First-principles data

## Bi2AsS2 in C2/m
r²SCAN+D4 results
mean atomic volume: 26 A^3/atom

## CoF4 in R-3m
r²SCAN+U results
ρ: 3.07 g cm⁻³

## Sr5P2O2 in Ima2
r²SCAN+rVV10 results
mean atomic volume: 26 A^3/atom

## ZnSiO3 in R3c
r²SCAN results
net spin moment: 0.0 μ_B/atom

## (310) Sc3Be2O2N3 surface in Cmc2_1
r²SCAN results
surface energy γ: 1.4 J/m^2

## Al2VO4 in R-3m
r²SCAN+U results
maximum magnetic moment on an individual atom: 2.15 μ_B
magnetisation μ_0M: 0.00 T
absolute DOS spin polarization at E_F: 0.00 %
energy by which FM order is favored over the best competing order: -163 meV per magnetic atom

## ScBiTe3 in P2_1/m
r²SCAN+rVV10 results
mean atomic volume: 33 A^3/atom

## Zr3Cu5 in Cmce, no spin
r²SCAN results
ρ: 7.68 g cm⁻³
cohesive energy E_c: 4.65 eV atom⁻¹
density of states at the Fermi level: 0.843 per eV per atom

## GeV2O6 in P4_2/mnm, u: 5.0, double counting: following, bands: r2scan, kelvin: 600
r²SCAN+DMFT at 600 K with U = 5 eV results
magnetic-ion PDOS normalized to the total DOS at the poorer DMFT gap edge (0 when the gap is absent or determined by a wide band): 88 %

## TiFeLa2SiN3 in P2_1/m, double counting: fixed, bands: pbesol, kelvin: 600
PBEsol+DMFT at 600 K with a fixed double counting results
magnetic-ion PDOS normalized to the total DOS at the poorer DMFT gap edge (0 when the gap is absent or determined by a wide band): 0.00 %

## MgGeAs2 in P41212
HSE06 results
computed band-gap energy: 1.4 eV

## IrLuO4 in Pnma
r²SCAN results
maximum magnetic moment on an individual atom: 0.77 μ_B
magnetisation μ_0M: 0.00 T
energy by which FM order is favored over the best competing order: -47 meV per magnetic atom

## Ti3AlO6 in Cc
r²SCAN results
bulk modulus B: 199 GPa

## Ag3Sc2Ge3 in Amm2
r²SCAN results
formation enthalpy: -0.4 eV atom⁻¹

## Cr4AlLiS8 in F-43m
r²SCAN results
ρ: 3.30 g cm⁻³
energy relative to the most stable decomposition products: -17 meV atom⁻¹
cohesive energy E_c: 4.24 eV atom⁻¹

## TiGaSc2O6 in R-3
r²SCAN+U results
mean atomic volume: 13 A^3/atom

## Mn2SiO4 in Fddd
r²SCAN results
maximum magnetic moment on an individual atom: 4.08 μ_B
magnetisation μ_0M: 0.00 T
energy by which FM order is favored over the best competing order: -58 meV per magnetic atom
observed: Mn2SiO4 (tephroite, Pnma): ordered moment 2.56 μB (single crystal, for Mn, 20 K, M1 site, antiferromagnetic component, in applied magnetic field, polarized neutron diffraction)

## Be2MgAs2 in P-3m1
r²SCAN results
net spin moment: 0.0 μ_B/atom

## Ni2CoFeGe2 in P-3m1
r²SCAN results
formation enthalpy: -0.1 eV atom⁻¹

## Ti4Cr2La9N18 in C2/m, double counting: fixed, bands: r2scan, kelvin: 600
r²SCAN+DMFT at 600 K with a fixed double counting results
magnetic-ion PDOS normalized to the total DOS at the poorer DMFT gap edge (0 when the gap is absent or determined by a wide band): 0.00 %

## ordered Ba0.5Sr1.5Fe3O6Te in C2/m
r²SCAN results
ρ: 4.09 g cm⁻³
energy relative to the most stable decomposition products: 22 meV atom⁻¹
cohesive energy E_c: 5.13 eV atom⁻¹

## CrPt3CuS5 in P-1
r²SCAN+rVV10 results
formation enthalpy: -0.6 eV atom⁻¹

## In3C2F in P1
r²SCAN results
mean atomic volume: 19 A^3/atom

## Fe2CuAgSe4 in I-4
r²SCAN results
maximum magnetic moment on an individual atom: 3.45 μ_B
magnetisation μ_0M: 0.00 T
energy by which FM order is favored over the best competing order: -381 meV per magnetic atom